transition-state theory on rev-vdW-DF2//r²SCAN+rVV10 run on α-cristobalite SiO2(101) surface with a single-silanol density of 4.9 nm⁻², reaction O-Si(nPr)Cl2* + H2O → O-Si(nPr)Cl(OH)* + HCl (co-reactant's ligand exchange; following O-H* + Si(nPr)Cl3 → O-Si(nPr)Cl2* + HCl; the grafted Si is bonded to one O of the surface), 1.63 nm² slab cell (remark: r2SCAN+rVV10 missed its lab check on barriers) finished: log rate (base 10, s⁻¹ per free site) with the gas at 1 Torr as the initial state, at 100 °C = -1.3, log rate (base 10, s⁻¹ per free site) with the gas at 1 Torr as the initial state, at 200 °C = -0.7, log rate (base 10, s⁻¹ per free site) with the gas at 1 Torr as the initial state, at 300 °C = -0.3, log rate (base 10, s⁻¹ per free site) with the gas at 1 Torr as the initial state, at 400 °C = 0.0, log10(k/s⁻¹) from the adsorbed state at 100 °C = 2.9, log10(k/s⁻¹) from the adsorbed state at 200 °C = 4.8
transition-state theory on r²SCAN+rVV10 run on clean Si0.5Ge0.5(001)-2×1, strained to the lattice of Si (−2.0%), reaction Si2H6(g) → Si2H5* + H* (dissociative adsorption) at the two atoms of one dimer (bare Ge and bare Ge), 2.36 nm² cell (remark: this method missed its lab check on barriers; one random arrangement of the alloy) finished: log rate (base 10, s⁻¹ per free site) with the gas at 1 Torr as the initial state, at 400 °C = 1.9, log rate (base 10, s⁻¹ per free site) with the gas at 1 Torr as the initial state, at 600 °C = 1.8, log rate (base 10, s⁻¹ per free site) with the gas at 1 Torr as the initial state, at 800 °C = 1.7, log rate (base 10, s⁻¹ per free site) with the gas at 1 Torr as the initial state, at 1000 °C = 1.7, log10(k/s⁻¹) from the adsorbed state at 400 °C = 8.2, log10(k/s⁻¹) from the adsorbed state at 600 °C = 9.0
transition-state theory on rev-vdW-DF2//r²SCAN+rVV10 run on (111) surface of silicon with every outermost atom terminated by a single fluorine atom, etch step (*Si)3SiF + HCl(g) → (*Si)2SiClF + *SiH (HCl breaking the Si-Si back bond), periodic slab with a lateral area of 1.15 nm² (remark: r2SCAN+rVV10 missed its lab check on barriers) finished: log10 of the rate of passage through the TS in s⁻¹ per free site from the gas-phase reactant at 1 Torr and 25 °C = -23.0, log10 of the rate of passage through the TS in s⁻¹ per free site from the gas-phase reactant at 1 Torr and 250 °C = -11.8, log10 of the rate of passage through the TS in s⁻¹ per free site from the gas-phase reactant at 1 Torr and 600 °C = -5.7
transition-state theory on RPBE//r²SCAN+rVV10 run on clean Ge(001)-2×1, strained by +1.5% in its plane, reaction SiH2Cl2(g) → SiHCl2* + H* (dissociative adsorption) at the two atoms of one dimer (bare Ge and bare Ge), 2.64 nm² cell (remark: r2SCAN+rVV10 missed its lab check on barriers) finished: log rate (base 10, s⁻¹ per free site) with the gas at 1 Torr as the initial state, at 300 °C = -5.3, log rate (base 10, s⁻¹ per free site) with the gas at 1 Torr as the initial state, at 400 °C = -4.3, log rate (base 10, s⁻¹ per free site) with the gas at 1 Torr as the initial state, at 500 °C = -3.6
transition-state theory on rev-vdW-DF2//r²SCAN+rVV10 run on fluorinated β-phase Ga2O3(010) with 11.6 F per square nanometre, ligand transfer F* + SiCl4 → Cl* + SiFCl3, which hands Cl to a top Ga atom (originally bonded to 3 F and 2 O), lateral cell area of 1.37 nm² (remark: r2SCAN+rVV10 missed its lab check on barriers; the surface is metastable, as it has a lower form) finished: lg(r/s⁻¹) per free surface site at 150 °C, starting from the gas at a pressure of 1 Torr = 1.2, lg(r/s⁻¹) per free surface site at 250 °C, starting from the gas at a pressure of 1 Torr = 1.1, lg(r/s⁻¹) per free surface site at 350 °C, starting from the gas at a pressure of 1 Torr = 1.0, log10(k/s⁻¹) from the adsorbed state at 150 °C = 8.4, log10(k/s⁻¹) from the adsorbed state at 250 °C = 9.2, log10(k/s⁻¹) from the adsorbed state at 350 °C = 9.8